First-principles data

Task: estimate the r²SCAN+rVV10 result for Tl2PaSn2S6 in C2/m.
Answer: total DOS at the Fermi energy calculated with SOC 0.46 per eV per atom

Task: estimate the r²SCAN result for Na3Cr2PaS6 in C2/m.
Answer: total DOS at the Fermi energy calculated with SOC 0.26 per eV per atom

Task: estimate the r²SCAN+rVV10 result for PdUSe4 in P2/m.
Answer: total DOS at the Fermi energy calculated with SOC 0.45 per eV per atom

Task: estimate the r²SCAN result for PtAu2 in R-3m.
Answer: total DOS at the Fermi energy calculated with SOC 0.42 per eV per atom